{"formula": "trigonal HfPd2P2", "sg": "P-3m1", "xc": "DFT-HSE06", "theoretical energy band gap [eV]": 0.00}
{"formula": "LuH2Br", "sg": "R-3m", "case": "sheet, 2 layers", "xc": "DFT (LDA)", "theoretical energy band gap [eV]": 1.20}
{"formula": "(10-10) rhombohedral K2HF surface", "sg": "R-3m", "case": "6.7 Å film", "xc": "HISS", "theoretical energy band gap [eV]": 2.48}
{"formula": "tetragonal CdCoO2", "sg": "P4/mmm", "xc": "PBEsol+DMFT", "theoretical energy band gap [eV]": 2.02}